Mg15Si (space group P-6m2)
functional: DFT (r2SCAN)
rms displacement along one axis at 298 K (Mg): 0.122 Å
rms displacement along one axis at 298 K (Si): 0.148 Å